Computed values

Q: What does r2SCAN-D4//ωB97X-D3(BJ) give for the gas-phase dissociative ionization e⁻ + Ru(MeCp) → Ru + MeCp⁺ + 2 e⁻ (remark: not checked against measurements; an atom's spin-orbit lowering may be too small; a ground state's spin is unsure)?
A: The thermochemical onset at 0 K is 10.92 eV.

Task: estimate the B2GP-PLYP-D3(BJ)//ωB97X-D3(BJ) result for fragmentation of a free CdCl molecule into Cd⁺ + Cl⁻ by inelastic electron scattering (remark: not checked against measurements).
Answer: thermochemical onset at 0 K 7.18 eV